Simulation summary

formula & symmetry & system & functional & result \\
\hline
AlS4Ta & I4_1md, tetragonal & - & SevenNet-0 (machine-learned potential) & lowest optical phonon at the zone centre (negative if imaginary) -89.56 cm⁻¹ \\
AsW & P6_3mc, hexagonal & - & DFT-r2SCAN & volume 17 Å³ per atom \\
Sn4S5Se3 & - & sheet, -1% uniaxial strain in its plane, at right angles to a shortest lattice vector & DFT (LDA) & mean distance to the nearest neighbour 2.575 Å; height between the outermost atoms 3.070 Å; shortest distance from Sn to its first shell of neighbours 2.541 Å; longest distance from Sn to its first shell of neighbours 2.663 Å; transverse strain in the plane 0.261 % \\
ordered Sn0.25Ge0.5625Si0.1875 & P3m1, trigonal & -1.5% uniaxial strain parallel to [0001] & DFT-PBEsol & volume 25 Å³ per atom \\